Calculations on AuBaF6Ni [C2] with MACE-MPA-0 (machine-learned potential) yield a lowest ω_opt(Γ) (< 0 if imaginary) of 24.84 cm-1. Calculations on hexagonal potassium bismuthide [P63/mmc] (under 1 GPa) with PET-OMAD-S+D3(BJ) (machine-learned potential) yield a lowest ω_opt(Γ) (< 0 if imaginary) of 29.43 cm-1. Calculations on AlO2SY [P4mm] with SevenNet-l3i5 (machine-learned potential) yield a lowest ω_opt(Γ) (< 0 if imaginary) of 201.7 cm-1. With PBEsol, we obtain for AgCu5Ni2 [I4/mmm] a lowest ω_opt(Γ) (< 0 if imaginary) of 115.9 cm-1. Calculations on Cs2FNbO3 [I4mm] with PBEsol yield a lowest ω_opt(Γ) (< 0 if imaginary) of -138.5 cm-1, a mean electronic dielectric constant ε∞ of 4.123, a n_avg (long-wavelength limit, mean over directions) of 2.031 and a birefringence (ne − no) of -0.313. Calculations on Cu3Ti4W [P4/mmm] with EAM (force field) yield a lowest ω_opt(Γ) (< 0 if imaginary) of 79.26 cm-1. Calculations on Co2NiSi2 [P3m1] with MACE-MPA-0 (machine-learned potential) yield a lowest ω_opt(Γ) (< 0 if imaginary) of 87.18 cm-1. With PBEsol, we obtain for Zr2FeIr [P4/mmm] a lowest ω_opt(Γ) (< 0 if imaginary) of 125.0 cm-1.